Zr4Al3 [P6/mmm], missing Al atom (VAl) by RPBE + dilute-defect thermodynamics (remark: not checked against measurements) -> effective formation energy at low temperature (stoichiometric crystal) 1.87 eV
bond-cleaving attack of HF, accompanied by HCl, on the Si–N bond of the Si3N4 cluster model SiF3-N(SiH3)2 in water, 3 extra explicit H2O, [preassociated etchant] = 1 M, associative mechanism by LC-ωPBE-D3(BJ)/SMD//B3LYP-D4 (remark: this method missed its lab check; the change with temperature is unreliable; ωB97M-V's Si-N barriers are far below those from measured etch rates) -> log10 of the Eyring rate per bond in s⁻¹ (80 °C, 1 mol/L of preassociated etchant) 4.5
amorphous In-Ga-Zn oxide (In:Ga:Zn = 1:3:2), In atom (bonded to 6 O at 2.10 to 2.26 Å), defect-free, quenched sample 2 by r²SCAN with semicore states (remark: such values missed their lab check, which had only other elements; a learned potential made the glass) -> quadrupole coupling C_Q of ¹¹⁵In -172 MHz
gas-phase reaction Si(CH3)3(N(CH3)2) + Si(OH)(OSiH3)3 → Si(CH3)3(OSi(OSiH3)3) + HN(CH3)2, second reactant: a molecular model of a lone silanol; surface modeled: silica by ωB97M-V//ωB97X-D3(BJ) (remark: not checked against measurements) -> activation enthalpy at 298 K (from separated reactants, singlet path) 15.7 kJ/mol
the aqueous cleavage of the Si-N bond of Si(OPO(OH)2)(OH)2-NHSiH3 (a cluster model of nitride in phosphoric acid) by acid hydrolysis with H3O⁺, 3 further explicit waters, etchant at 1 mol/L, associative path by ωB97M-V/SMD//B3LYP-D4 (remark: this method missed its lab check) -> Gibbs energy of the reactant complex relative to the separated reactants (25 °C) 13.4 kJ/mol, Gibbs energy of the first transition state relative to the separated reactants (Si-O forms, 25 °C) 22.9 kJ/mol, Gibbs energy of the first intermediate relative to the separated reactants (adduct, 25 °C) 1.9 kJ/mol, Gibbs energy of the second transition state relative to the separated reactants (H transfer, 25 °C) 9.4 kJ/mol, Gibbs energy of the second intermediate relative to the separated reactants (adduct, 25 °C) 1.6 kJ/mol, Gibbs energy of the third transition state relative to the separated reactants (Si-N breaks, 25 °C) 19.9 kJ/mol
single Mg atom on freestanding pristine monolayer NbS2 in the 1H phase by rev-vdW-DF2 (remark: the same calculation in r2SCAN+rVV10 missed its lab check) -> binding energy (at its deepest site, against the free atom, positive if bound) 2.90 eV, energy relative to the free atom (at the transition state for passing through) 1.21 eV, energy relative to bulk Mg (at its deepest site) -1.53 eV, energy relative to bulk Mg (at the transition state for passing through) 2.58 eV
PdAl [P2_13], (201) face, outer planes as cut: Al/Al/Al/Al at depths of 0.0/0.3/0.7/1.0 Å by optB88-vdW//rev-vdW-DF2 (remark: not checked against measurements) -> work function 4.27 eV
Hf0.5Zr0.5O2:Ge (Pca2₁, Ge on 6.25% of cation sites), (001)-oriented film at 0% epitaxial strain, biaxial, one Hf15Zr15Ge2O64 special quasirandom structure, uniform switching through the Pbcm phase, oxygen ions passing through the cation planes by PBEsol (remark: not checked against measurements) -> switching barrier 162.9 meV per formula unit, energy of the reversed state relative to the start, with the dopants left in place 0.6 meV per formula unit, spontaneous polarization (half the charge switched along c) 76.1 μC/cm²